{"compound": "ZnSrAs2O7", "space_group": "P21/c, no. 14", "system": "conduction-band electrons", "method": "HSE06 + SOC", "S (600 K, doping 1e+18 cm⁻³) [μV K⁻¹]": -476, "S (600 K, doping 1e+19 cm⁻³) [μV K⁻¹]": -281, "S (600 K, doping 1e+20 cm⁻³) [μV K⁻¹]": -113}
{"compound": "In7Pt3", "space_group": "Im-3m, no. 229", "system": "conduction-band electrons", "method": "HSE06 + SOC", "S (600 K, doping 1e+18 cm⁻³) [μV K⁻¹]": -3, "S (600 K, doping 1e+19 cm⁻³) [μV K⁻¹]": -3, "S (600 K, doping 1e+20 cm⁻³) [μV K⁻¹]": -2, "S (600 K, doping 1e+21 cm⁻³) [μV K⁻¹]": 0}
{"compound": "hexagonal gallium monosulfide", "system": "conduction-band electrons", "method": "r2SCAN + SOC", "S (600 K, doping 1e+18 cm⁻³) [μV K⁻¹]": -642, "S (600 K, doping 1e+19 cm⁻³) [μV K⁻¹]": -444, "S (600 K, doping 1e+20 cm⁻³) [μV K⁻¹]": -250, "S (600 K, doping 1e+21 cm⁻³) [μV K⁻¹]": -94}
{"compound": "C9H6O7Sr", "space_group": "P-1", "system": "electrons", "method": "r2SCAN + SOC", "remark": "The electrons are so heavy that they may hop rather than move in bands, which the calculation assumes", "S (600 K, doping 1e+18 cm⁻³) [μV K⁻¹]": -716, "S (600 K, doping 1e+19 cm⁻³) [μV K⁻¹]": -518, "S (600 K, doping 1e+20 cm⁻³) [μV K⁻¹]": -318, "S (600 K, doping 1e+21 cm⁻³) [μV K⁻¹]": -106}
{"compound": "ordered Ba0.5Sr0.5BiO3", "space_group": "P21, no. 4", "system": "p-type transport", "method": "r2SCAN + SOC", "remark": "The undoped crystal's own electrons and holes change the coefficient by 10 μV/K or more up to 10¹⁸ per cm³ at 600 K and up to 10¹⁹ at 900 K, and the second set's often at heavier doping and lower temperature too. Those values, of which some even have their sign reversed, hang on the gap, and on giving electrons and holes the same relaxation time. r2SCAN usually makes a gap too narrow. HSE06 gives these bands a gap of 1.00 eV", "S (600 K, doping 1e+18 cm⁻³) [μV K⁻¹]": 470, "S (600 K, doping 1e+19 cm⁻³) [μV K⁻¹]": 510, "S (600 K, doping 1e+20 cm⁻³) [μV K⁻¹]": 316, "S (600 K, doping 1e+21 cm⁻³) [μV K⁻¹]": 124}
{"compound": "Sb4Se3", "space_group": "R-3m, no. 166", "system": "p-type transport", "method": "r2SCAN + SOC", "remark": "The undoped crystal's own electrons and holes change the coefficient by 10 μV/K or more up to 10²⁰ per cm³ at 300 K, up to 10²⁰ at 600 K and up to 10²⁰ at 900 K, and the second set's often at heavier doping and lower temperature too. Those values, of which some even have their sign reversed, hang on the overlap, and on giving electrons and holes the same relaxation time. r2SCAN can close a real gap. HSE06 gives these bands no gap", "S (600 K, doping 1e+18 cm⁻³) [μV K⁻¹]": 26, "S (600 K, doping 1e+19 cm⁻³) [μV K⁻¹]": 27, "S (600 K, doping 1e+20 cm⁻³) [μV K⁻¹]": 22, "S (600 K, doping 1e+21 cm⁻³) [μV K⁻¹]": 7}
{"compound": "Bi2LuO4Cl", "space_group": "P4/mmm, no. 123", "system": "p-type transport", "method": "r2SCAN + SOC", "S (600 K, doping 1e+18 cm⁻³) [μV K⁻¹]": 667, "S (600 K, doping 1e+19 cm⁻³) [μV K⁻¹]": 470, "S (600 K, doping 1e+20 cm⁻³) [μV K⁻¹]": 279, "S (600 K, doping 1e+21 cm⁻³) [μV K⁻¹]": 140}
{"compound": "potassium aluminium molybdate", "space_group": "P-3m1, no. 164", "system": "conduction-band electrons", "method": "HSE06 + SOC", "remark": "The electrons are so heavy that they may hop rather than move in bands, which the calculation assumes", "S (600 K, doping 1e+18 cm⁻³) [μV K⁻¹]": -847, "S (600 K, doping 1e+19 cm⁻³) [μV K⁻¹]": -649, "S (600 K, doping 1e+20 cm⁻³) [μV K⁻¹]": -450, "S (600 K, doping 1e+21 cm⁻³) [μV K⁻¹]": -250}
{"compound": "Ca3Sn2O7", "space_group": "Cmcm", "system": "holes", "method": "r2SCAN + SOC", "S (600 K, doping 1e+18 cm⁻³) [μV K⁻¹]": 751, "S (600 K, doping 1e+19 cm⁻³) [μV K⁻¹]": 552, "S (600 K, doping 1e+20 cm⁻³) [μV K⁻¹]": 356, "S (600 K, doping 1e+21 cm⁻³) [μV K⁻¹]": 172}
{"compound": "CsC4O3N2H4I", "space_group": "P-1, no. 2", "system": "p-type transport", "method": "r2SCAN + SOC", "S (600 K, doping 1e+18 cm⁻³) [μV K⁻¹]": 731, "S (600 K, doping 1e+19 cm⁻³) [μV K⁻¹]": 532, "S (600 K, doping 1e+20 cm⁻³) [μV K⁻¹]": 333, "S (600 K, doping 1e+21 cm⁻³) [μV K⁻¹]": 131}
{"compound": "InAgTeSe", "space_group": "Cc, no. 9", "system": "conduction-band electrons", "method": "r2SCAN + SOC", "remark": "The undoped crystal's own electrons and holes change the coefficient by 10 μV/K or more up to 10¹⁸ per cm³ at 900 K, and the second set's often at heavier doping and lower temperature too. Those values hang on the gap, and on giving electrons and holes the same relaxation time. r2SCAN usually makes a gap too narrow. HSE06 gives these bands a gap of 0.81 eV", "S (600 K, doping 1e+18 cm⁻³) [μV K⁻¹]": -245, "S (600 K, doping 1e+19 cm⁻³) [μV K⁻¹]": -104}
{"compound": "CoTaSi", "space_group": "Pnma, no. 62", "system": "conduction-band electrons", "method": "HSE06 + SOC", "S (600 K, doping 1e+18 cm⁻³) [μV K⁻¹]": 5, "S (600 K, doping 1e+19 cm⁻³) [μV K⁻¹]": 5, "S (600 K, doping 1e+20 cm⁻³) [μV K⁻¹]": 3, "S (600 K, doping 1e+21 cm⁻³) [μV K⁻¹]": -19}
{"compound": "LuNbO4", "space_group": "C2/m", "system": "electrons", "method": "HSE06 + SOC", "S (600 K, doping 1e+18 cm⁻³) [μV K⁻¹]": -624, "S (600 K, doping 1e+19 cm⁻³) [μV K⁻¹]": -426, "S (600 K, doping 1e+20 cm⁻³) [μV K⁻¹]": -234, "S (600 K, doping 1e+21 cm⁻³) [μV K⁻¹]": -74}
{"compound": "Ag2BaSiSe4", "space_group": "I-42m, no. 121", "system": "p-type transport", "method": "r2SCAN + SOC", "remark": "The undoped crystal's own electrons and holes change the coefficient by 10 μV/K or more up to 10¹⁸ per cm³ at 900 K, and the second set's often at heavier doping and lower temperature too. Those values hang on the gap, and on giving electrons and holes the same relaxation time. r2SCAN usually makes a gap too narrow. HSE06 gives these bands a gap of 1.21 eV", "S (600 K, doping 1e+18 cm⁻³) [μV K⁻¹]": 480, "S (600 K, doping 1e+19 cm⁻³) [μV K⁻¹]": 286, "S (600 K, doping 1e+20 cm⁻³) [μV K⁻¹]": 117}
{"compound": "CaAgAlF6", "space_group": "P-31c", "system": "electrons", "method": "r2SCAN + SOC", "S (600 K, doping 1e+18 cm⁻³) [μV K⁻¹]": -518, "S (600 K, doping 1e+19 cm⁻³) [μV K⁻¹]": -322, "S (600 K, doping 1e+20 cm⁻³) [μV K⁻¹]": -144}
{"compound": "Sn3PbTe4", "space_group": "Cmmm, no. 65", "system": "p-type transport", "method": "r2SCAN + SOC", "remark": "The undoped crystal's own electrons and holes change the coefficient by 10 μV/K or more up to 10¹⁸ per cm³ at 300 K, up to 10¹⁹ at 600 K and up to 10²⁰ at 900 K, and the second set's often at heavier doping and lower temperature too. Those values hang on the gap, and on giving electrons and holes the same relaxation time. r2SCAN usually makes a gap too narrow. HSE06 gives these bands a gap of 0.05 eV", "S (600 K, doping 1e+18 cm⁻³) [μV K⁻¹]": 61, "S (600 K, doping 1e+19 cm⁻³) [μV K⁻¹]": 137, "S (600 K, doping 1e+20 cm⁻³) [μV K⁻¹]": 172, "S (600 K, doping 1e+21 cm⁻³) [μV K⁻¹]": 68}